{"formula": "β-InSe", "sg": "P6_3/mmc", "case": "bismuth replacing selenium (BiSe), 1 out of 16", "xc": "PBE+D3(BJ)", "energy of substitution [eV]": 2.03}
{"formula": "Hg3S2Te", "sg": "P3m1", "case": "manganese replacing mercury (MnHg) (next to 3 S and 1 Te), 1 out of 12", "xc": "r2SCAN+rVV10", "energy of substitution [eV]": -1.40}